Simulation summary

optB88-vdW predicts that CsRhS2 [R3m] (remark: without LO-TO splitting) has a top optical phonon of 317 cm-1.